Simulation summary

BLYP predicts that a substitutional Hf impurity at the Mo site in CrMoV2 (#225) (1 in 8) (remark: doubtful: it includes the strain energy of another functional's geometry) has a substitution energy of 1.08 eV.

SevenNet-l3i5+D3(BJ) (machine-learned potential) predicts that a substitutional N impurity at the O site (next to 2 Te) in calcium tellurate (CaTeO4) (#60) (1 in 32) has a substitution energy of 4.20 eV.

DFT (PBEsol) gives a substitutional Fe impurity at the Mn site (3-fold site) in C6Mn23 (#225) (1 in 23) (remark: doubtful) a substitution energy of 0.20 eV.

DFT (PBEsol) gives a substitutional Fe impurity at the Ni site in Ag2CuNiO4 (#10) (1 in 4) (remark: doubtful) a substitution energy of -1.45 eV.